Pd9PtCu2 (P4/mmm) was studied in DFT (r2SCAN), where its plasma energy ħω_p equals 5.21 eV, its RMS Fermi velocity equals 3.45 ×10⁵ m/s, its product of resistivity and mean free path equals 8.22 ×10⁻¹⁶ Ω m², its minimum plasma energy ħω_p equals 4.92 eV, its ωp,max equals 5.36 eV and its ρλ product along the best axis equals 7.85 ×10⁻¹⁶ Ω m².
Within DFT (r2SCAN), YPd7Bi2 (I4/mmm) is found to have a plasma energy ħω_p of 3.75 eV, an RMS Fermi velocity of 6.22 ×10⁵ m/s, a product of resistivity and mean free path of 23.6 ×10⁻¹⁶ Ω m², a minimum plasma energy ħω_p of 3.69 eV, an ωp,max of 3.88 eV and a ρλ product along the best axis of 23.1 ×10⁻¹⁶ Ω m².